CaPdGa2 (Cmcm, #63) was studied in DFT (r2SCAN), where its bulk resistivity at room temperature equals 23.4 uOhm cm.
Within DFT-PBEsol, NiPtCuAl (P4/nmm, #129) is found to have a bulk resistivity at room temperature of 5.9 uOhm cm.
La4As3Te (Cmmm) was studied in DFT (r2SCAN), where its bulk resistivity at room temperature equals 26.0 uOhm cm.
Within DFT-PBEsol, Ca2MgCd (P4/mmm, #123) is found to have a bulk resistivity at room temperature of 12.6 uOhm cm.
HfCo2B2 (I4/mmm, #139) was studied in DFT-PBEsol, where its bulk resistivity at room temperature equals 7.4 uOhm cm.
Within DFT (r2SCAN), Pt2CdZn (P4/mmm, #123) is found to have a bulk resistivity at room temperature of 3.4 uOhm cm.
Within DFT (r2SCAN), NiAs-type TiSb is found to have a bulk resistivity at room temperature of 35.8 uOhm cm.
Within DFT-PBEsol, Ti2CdC (P63/mmc) is found to have a bulk resistivity at room temperature of 17.7 uOhm cm.